Simulation summary

We ran PBE0-D3(BJ) on r2SCAN+rVV10 geometries on one He atom in glassy GeO2 (lowest-energy site in one cell, centered 3.1 Å from the nearest atom of the pristine glass, shortest contact He–O 3.09 Å) (remark: not checked against measurements; a learned potential made the glass) and found that its solution energy (from the free gas, negative if bound) is -0.03 eV. When the reaction AlH(CH3)2* → Al(CH3)2* + H* on Al-terminated Al3Ta(110) precovered with 5.7 I per nm² (1.4 nm² cell) is calculated with r2SCAN+rVV10//rev-vdW-DF2 (remark: the same calculation in rev-vdW-DF2 missed its lab check on clean surfaces' barriers; any barrier to entering the layer is left out), the energy of the transition state relative to the gas-phase reactant is -1.17 eV. When interstitial H in amorphous In-Y oxide (In:Y = 5:1) (12 sampled sites that can trap electrons, Fermi level at the conduction band minimum) is calculated with r²SCAN (remark: a learned potential made the glass; not checked against measurements), the share of sites whose stable charge is +1 is 100 %. When an O atom (bonded to 3 In at 2.03 to 2.11 Å) in amorphous In-Ga-Zn oxide (In:Ga:Zn = 3:2:1) (defect-free, quenched sample 8) is calculated with LAK on r2SCAN geometries (remark: such values missed their lab check; a learned potential made the glass), the quadrupole coupling C_Q of ¹⁷O is 5.69 MHz. When the aqueous cleavage of the Si-Cl bond of Si(SiH3)3-Cl (a cluster model of silicon after a halogen's etch) by acid hydrolysis with H3O⁺ (no further explicit waters, etchant at 1 mol/L, direct path with no adduct) is calculated with ωB97M-V/SMD//B3LYP-D4 (remark: this method missed its lab check; the change with temperature is unreliable; with so few waters the barrier may be far off), the Gibbs energy barrier at 80 °C (largest rise from the reactants or any minimum reached first) is 196.5 kJ/mol, the log10 of the Eyring rate per bond in s⁻¹ (80 °C, 1 mol/L of etchant) is -16.2, the Gibbs energy barrier at 160 °C (largest rise from the reactants or any minimum reached first) is 205.8 kJ/mol and the log10 of the Eyring rate per bond in s⁻¹ (160 °C, 1 mol/L of etchant) is -11.9. When the elementary step CH3OH* → CH3O* + H* on the Ru(0001) surface precovered by 3.1 Me-amd nm⁻² (1.59 nm² cell, Me-amd: N,N'-dimethylacetamidinate) is calculated with optB88-vdW//rev-vdW-DF2 (remark: not checked against measurements), the reaction energy (each species adsorbed separately) is -0.28 eV. When Cr on Ni's site in Ni2Si (Pnma) (the lowest of the inequivalent sites, rich limits set by the pure elements or spontaneous vacancies, ignoring other compounds) is calculated with r²SCAN (remark: not checked against measurements), the solution energy (Ni-rich, Cr from bulk Cr) is 0.89 eV and the solution energy (Si-rich, Cr from bulk Cr) is 0.10 eV. We ran G0W0@ωB97X-D3(BJ)//ωB97X-D3(BJ) on gaseous AsO(OH) (name: hydroxooxoarsenic) and found that its binding energy of occupied level 7 (counted from the highest, with levels of like energy grouped) is 20.0 eV. When Au_Ga in zincblende GaP (F-43m, no. 216) (charge +1, spin 3/2, about Td symmetry, nucleus: Au with 4 P at 2.42 Å, part of the defect and with the most spin) is calculated with HSE (remark: transition-metal guests' couplings missed their lab check; the ground state is unsure; the orbital term is left out, and may be large), the isotropic ¹⁹⁷Au hyperfine coupling a is -59.7 MHz and the axial ¹⁹⁷Au hyperfine coupling b (A∥ = a + 2b) is 0.00 MHz. When the band of the bend of OH bonded to two Zn (the lower in wavenumber of 2 such; 2 modes per cell) at the reacting site after the step O-MoO2Cl* + H2O → O-MoO2(OH)* + HCl (earlier: MoO2Cl2 binds at O-H and loses Cl as HCl) on amorphous InGaZnO4 surface model (OH coverage = 6.9 nm⁻²) (1.2 nm² surface cell) is calculated with r2SCAN+rVV10 (remark: not checked against measurements; one small patch, and a learned potential made the glass; the product may have lower forms), the infrared intensity (per cell, field normal to the surface) is 31 km/mol. When the reaction Rh(hfac)(CO)2(g) + 9/2 H2(g) + 3/2 O2(g) → Rh(s) + CF3CHO(g) + CO2(g) + 3 CO(g) + CH4(g) + H2O(g) + 3 HF(g) (hfac: hexafluoroacetylacetonate) is calculated with r2SCAN+rVV10//rev-vdW-DF2 (remark: this method missed its lab check, putting depositions too far uphill), the electronic reaction energy is -6.16 eV, the reaction free energy with each gas at 1 bar (200 °C) is -8.42 eV, the reaction free energy with each gas at 1 bar (300 °C) is -8.98 eV and the reaction free energy with each gas at 1 bar (400 °C) is -9.53 eV. We ran r²SCAN on the V_O-Sc_Hf associate in ordered Hf0.5Zr0.5O2 (Pc, no. 7) (polar orthorhombic phase, Hf and Zr in alternate (001) planes, charge -1, on the O site with 2 Hf at 2.13 to 2.25 Å and 2 Zr at 2.13 to 2.26 Å, atom: Sc with 6 O at 2.06 to 2.25 Å, part of the defect) (remark: the vacancy's electrons may be shared out unevenly) and found that its Bader charge of Sc (ground state) is 2.06 e. We ran DD-PBE0 on HSE06 geometries on the V_N-Mn_Ga associate in wurtzite GaN (charge -1, spin 2, about C1 symmetry, nucleus: Ga with 3 N at 1.97 to 2.02 Å, 2.76 Å from the atom with the most spin) (remark: may be spin-contaminated) and found that its quadrupole coupling eQVzz/h of ⁶⁹Ga is 13.2 MHz and its net spin on the atom (in its Voronoi cell) is -0.193 electrons. When the removal of one surface atom as InI3(g) on InP(110) + 8.2 I/nm² (adsorbed on the bare surface) (1.47 nm² supercell) is calculated with RPBE//r2SCAN+rVV10 (remark: not checked against measurements; a rebuilt layer, which a real surface needn't reach; an upper bound), the removal energy (at the easiest site found, with any ligands taken from the surface) is -0.34 eV. We ran DD-PBE0 on HSE06 geometries on Y on La's site next to Zr on La's site in hexagonal La2O3 (P-3m1) (charge 0, spin 1/2, about Cs symmetry, nucleus: Y with 6 O at 2.25 to 2.41 Å, part of the defect, 3.95 Å from the atom with the most spin) (remark: this charge is never the stable one; the isotropic part lacks core polarization) and found that its isotropic ⁸⁹Y hyperfine coupling a is -6.34 MHz and its axial ⁸⁹Y hyperfine coupling b (A∥ = a + 2b) is -0.25 MHz. When a Ga atom (bonded to 4 O at 1.81 to 1.87 Å) in amorphous oxide with a metal composition of In:Ga:Zn = 2:3:1 (defect-free quenched configuration #8) is calculated with r2SCAN with semicore states (remark: such values missed their lab check; a learned potential made the glass), the quadrupole coupling C_Q of ⁷¹Ga is -11.8 MHz. When the Ge_Si-C_N associate in beta-N4Si3 (ground-state structure at each charge state q) is calculated with HSE (remark: not checked against measurements), the relaxation volume (charge -1, Fermi level at the valence band top) is 7.6 Å³, the relaxation volume (charge -1, Fermi level at the conduction band bottom) is 5.4 Å³, the slope of the formation energy with tensile biaxial strain in the (001) plane (charge -1, Fermi level at the valence band top) is -160 meV/%, the slope of the formation energy with tensile strain under uniaxial stress along [100] (charge -1, Fermi level at the valence band top, minimum over orientations) is -78 meV/% and the slope of the formation energy with tensile strain under uniaxial stress along [100] (charge -1, Fermi level at the valence band top, maximum over orientations) is 18 meV/%. We ran r²SCAN on tantalum in place of an palladium atom in amorphous Pd80Si20 (arithmetic mean over sites) (remark: a learned potential made the glass) and found that its Bader charge of Ta is 1.59 e, its Bader volume of Ta is 13.0 Å³, its magnetic moment of Ta is 0 μB and its distance from Ta to its nearest atom is 2.60 Å. We ran CCSD(T)//ωB97X-D3(BJ) on the gas-phase dissociative electron attachment e⁻ + BF3(PMe3) → BF2(PMe3) + F⁻ (remark: not checked against measurements) and found that its thermochemical threshold energy at 0 K is 3.64 eV. When gaseous BH(NEtMe) (name: (ethylmethylamido)hydridoboron) is calculated with binary-encounter-Bethe (BEB) theory on G0W0 levels//ωB97X-D3(BJ) (remark: not checked against measurements), the electron energy at the peak of the ionization cross section is 72 eV. When gaseous AsFBr2 (name: dibromofluoroarsine) is calculated with binary-encounter-Bethe (BEB) theory on G0W0 levels//ωB97X-D3(BJ) (remark: this method missed its lab check), the peak total electron-impact ionization cross section is 12.7 Å². We ran HSE06 on r2SCAN geometries on an added Co atom in a-As2Se3 (in charge state +2, EF = (E_VBM + E_CBM)/2, averaged over the most favourable site per cell) (remark: not checked against measurements; a learned potential made the glass; the guest binds to a flaw of the glass in some cells) and found that its solution energy (against a free Co atom) is -3.14 eV. We ran HSE on O interstitial near the amorphous HfO2/amorphous InGa3Zn2O8 interface (0.3 Å deep in a-InGa3Zn2O8 from interface 1, 1 O + 2 Zn bonded in charge state +1, 2 Hf + 2 Zn bonded in charge state -2) (remark: one site in one model; includes a wider rearrangement of the stack; not converged with the cell's size; this method missed its lab check) and found that its effective correlation energy U (charge 0) is 0.57 eV. We ran r2SCAN+rVV10 + harmonic transition-state theory on rescaled rev-vdW-DF2 geometries and vibrations on inward transport of atomic boron at the NiSi2 (111) facet terminated by silicon (B coverage 2.0 atoms/nm², from the most stable surface site to the most stable subsurface site up to 2.58 Å deep) (remark: not checked against measurements; a lower route may have been missed; rough, as the saddle is mainly a motion of other atoms; the saddle leads to a state with a displaced host atom) and found that its log10 of the rate constant in s⁻¹ (200 °C) is 0.7, its log10 of the rate constant in s⁻¹ (300 °C) is 2.9 and its log10 of the rate constant in s⁻¹ (400 °C) is 4.4. When gaseous Me2S2 (name: dimethyl disulfide) is calculated with binary-encounter-Bethe (BEB) theory on G0W0 levels//ωB97X-D3(BJ) (remark: this method missed its lab check), the peak total electron-impact ionization cross section is 14.4 Å². We ran r2SCAN+rVV10 on a Si dangling bond back-bonded to two O and one Ge near the SiO2/Ge(001) interface (1.1 Å into the amorphous SiO2 from interface 2, total charge 0, reaction: Si• + NH3 → Si-NH2 + H) (remark: one path at one site in one model; the bonds that change differ from those named; the released atom ends up bonded, not free; not checked against measurements) and found that its energy of the transition state relative to the neutral dangling bond alone and NH3 in the gas is -0.18 eV. We ran PBEsol at r2SCAN's lattice on the Mg_Al-C_Al associate in corundum (Al2O3) (defect charge -1, C1 point symmetry) and found that its mean distance from C to 3 O neighbours (for the defect's C) is 1.397 Å. When an SnS-type monolayer of Pb2STe (Pb and S above, Pb and Te below) (uniform polarization reversal at fixed lattice) is calculated with r²SCAN (remark: not checked against measurements), the switching barrier is 52.29 meV per 4-atom cell. We ran rev-vdW-DF2//r2SCAN+rVV10 on the etch step (*O)2Si(OH)2 + H2O(g) + H2O(g) → (*O)Si(OH)3 + *OH + H2O(g) (H2O breaking the Si-O back bond, with a second H2O as the proton's relay; once the site has reacted with 1 H2O) on α-quartz SiO2(10-10) with 7.6 × 10¹⁴ vicinal silanols cm⁻² (cell area 1.31 nm²) (remark: not checked against measurements) and found that its co-adsorption energy of both molecules before reaction (negative if bound) is -1.27 eV, its reaction energy (from the separated reactants to the separated products) is 0.27 eV, its reaction energy (from the separated reactants to the separated products, at the best site found) is -0.31 eV and its reaction energy (from the separated reactants to the adsorbed products, before desorption) is -0.18 eV. We ran r2SCAN+rVV10 on polar orthorhombic (Pca21) ZrO2 with Y on 3.12% of the cation sites and Cl on 1.56% of the anion sites (stress-free, one quasi-random Zr31YO63Cl cell) (remark: not checked against measurements) and found that its computed band gap (counting any defect levels) is 4.25 eV. We ran r²SCAN on P bound to the N vacancy in MoN (Pnma, no. 62) (P adjacent to 6 Mo and 6 N) (remark: not checked against measurements; the small cell strains the interstitial, raising its energy) and found that its binding energy of interstitial P to the vacancy (positive if they attract, without zero-point energy) is 4.37 eV and its binding energy of interstitial P to the vacancy (positive if they attract, with zero-point energy) is 4.37 eV. We ran HSE on the H_i-Li_Mg associate in MgO (Fm-3m, no. 225) (charge -1, spin 1/2, about C3v symmetry, nucleus: H with 1 Li at 1.69 Å, 3 O at 1.90 Å and 3 Mg at 1.97 Å, part of the defect and with the most spin) (remark: this charge is never the stable one) and found that its isotropic ¹H hyperfine coupling a is 1198 MHz, its axial ¹H hyperfine coupling b (A∥ = a + 2b) is 6.91 MHz, its net spin on the atom (in its Voronoi cell) is 0.528 electrons, its net s spin on the atom (in its PAW sphere) is 0.307 electrons and its net p spin on the atom (in its PAW sphere) is 0.001 electrons.